First-principles data

crystal & symmetry & system & method & remark & result \\
\hline
tellurium(II) bromide & P1 & scheme: MBD, parts: chains & HSE06+MBD & - & binding energy of chains in HSE06+MBD 104 meV/Å \\
Rb2AsCl5 & P21/c & - & r²SCAN+rVV10 & - & shear modulus 7 GPa; Young's modulus 19 GPa \\
silver fluosilicate & C2/m & - & r2SCAN meta-GGA & - & formation energy -2.47 eV per atom \\
Zr3GeO8 & I-42m & - & an optimally tuned hybrid (PBE-based) & - & tuned share of exact exchange at short range 24.3 %; spread of the Wannier function that it's tuned on 1.18 Å² \\
antifluorite Li2S & Fm-3m & - & r2SCAN meta-GGA & - & computed band gap 3.87 eV \\
VNiGe & Pnma & - & r2SCAN meta-GGA & - & formation energy -0.40 eV per atom \\
Ba2OTe & P4/nmm & - & AFQMC on cohesion (with the RPA's size correction) & - & cohesive energy by AFQMC 4.441 eV per atom; share of the cohesive energy that comes from correlation 35 % \\
In2SnSe & I-42d & - & r²SCAN+rVV10 & - & formation energy -0.28 eV per atom \\
Co3CdN(110) surface & Pm-3m & - & r2SCAN meta-GGA & - & surface energy 1.72 J/m² \\
MgCdZn2Te4 & I-42m & - & r²SCAN+rVV10 & - & bulk modulus 46 GPa \\
Rb4As2S5 & Cc & - & r²SCANh & the crystal is unstable & energy given off on taking up O2 5.64 eV per molecule \\
Y6Sb5 & C2/m & - & r2SCAN meta-GGA & - & density 5.46 g/cm³; energy above competing phases 87 meV/atom; cohesive energy 4.61 eV/atom; states at Fermi level 0.29 per eV per atom \\
Zn3MnS4 & P3m1 & - & r2SCAN meta-GGA & - & density 3.93 g/cm³; energy above competing phases 10 meV/atom; cohesive energy 3.43 eV/atom \\
MgNi2O3 & I4/mmm & - & r2SCAN meta-GGA & - & bulk modulus 199 GPa \\
KSrCeSbO6 & F-43m & (311) surface & r2SCAN meta-GGA & perhaps lowered by a distortion & surface energy 1.20 J/m² \\
ZnInAsTe & R3m & - & r²SCAN+rVV10 & - & density 5.64 g/cm³; energy above competing phases 10 meV/atom; cohesive energy 2.91 eV/atom \\